{"compound": "monoclinic ZrO2", "space_group": "P21/c", "system": "La on Zr's site next to interstitial H, charge +1, spin 1/2, about C1 symmetry, nucleus: Zr with 7 O at 2.03 to 2.32 Å, 3.95 Å from the atom with the most spin", "method": "HSE06", "remark": "a lower, rearranged state exists", "⁹¹Zr nuclear quadrupole coupling constant (NQCC) [MHz]": 25.0, "EFG asymmetry parameter η": 0.81, "spin-up minus spin-down electron count in the atom's Voronoi cell [electrons]": 0.005, "net s-electron spin within the atom's projector augmented-wave sphere [electrons]": 0.001, "l = 1 component of the spin population in the atom's PAW sphere [electrons]": 0.002, "N_d↑ − N_d↓ in the atom's PAW sphere [electrons]": 0.001}